| crystal | space group | method | energy of mixing from CsBe2Cl5 and CsMg2Cl5 in the C2 structure [meV/atom] |
|---|---|---|---|
| CsMgBeCl5 | P1, triclinic | r2SCAN0 | -3.581 |